Calculated properties

Calculations on RbAu(SO4)2 (space group P-1) (at 300 K) with r²SCAN yield a frequency below which phonons contribute 50% of κL in 100 nm grains of 71 cm-1. Calculations on orthorhombic Rb2BiMoO4(PO4) (space group #73) (at a temperature of 300 K) with r²SCAN yield a frequency below which phonons contribute 90% of κL in 100 nm grains of 796 cm-1. Calculations on trigonal CsV(SO4)2 (space group #147) (at a temperature of 600 K) with r2SCAN+U yield a frequency below which phonons contribute 50% of κL in 100 nm grains of 105 cm-1 and a frequency below which phonons contribute 90% of κL in 100 nm grains of 1099 cm-1. Calculations on cubic Sr6Al7O16 (space group #220) (at a temperature of 600 K) with r²SCAN yield a frequency below which phonons contribute 50% of κL in 100 nm grains of 50 cm-1 and a frequency below which phonons contribute 90% of κL in 100 nm grains of 133 cm-1. Calculations on NdTa7O19 (space group P-6c2) (at 300 K) with r²SCAN yield a frequency below which phonons contribute 50% of κL in 100 nm grains of 81 cm-1. Calculations on cobalt triantimonide skutterudite (at a temperature of 600 K) with r²SCAN yield a frequency below which phonons contribute 50% of κL in 100 nm grains of 56 cm-1 and a frequency below which phonons contribute 90% of κL in 100 nm grains of 129 cm-1. With r²SCAN, we obtain for cubic copper(III) fluoride (space group #204) (at a temperature of 600 K) a frequency below which phonons contribute 50% of κL in 100 nm grains of 95 cm-1 and a frequency below which phonons contribute 90% of κL in 100 nm grains of 341 cm-1. With r²SCAN, we obtain for orthorhombic gallium arsenate (space group #20) (at a temperature of 300 K) a frequency below which phonons contribute 90% of κL in 100 nm grains of 140 cm-1. Calculations on monoclinic WP3O9 (space group #9) (at a temperature of 300 K) with r2SCAN+U yield a frequency below which phonons contribute 50% of κL in 100 nm grains of 46 cm-1. Calculations on orthorhombic Ca6Co(CN2)2N3 (space group #18) (at a temperature of 300 K) with r²SCAN yield a frequency below which phonons contribute 50% of κL in 100 nm grains of 94 cm-1 and a frequency below which phonons contribute 90% of κL in 100 nm grains of 215 cm-1. Calculations on triclinic Nd2Co(SO4)2(TeO3)2 (space group #2) (at a temperature of 300 K) with r2SCAN+U yield a frequency below which phonons contribute 90% of κL in 100 nm grains of 188 cm-1. Calculations on trigonal AgCuZnF6 (space group #163) (at a temperature of 300 K) with r²SCAN yield a frequency below which phonons contribute 50% of κL in 100 nm grains of 57 cm-1 and a frequency below which phonons contribute 90% of κL in 100 nm grains of 166 cm-1.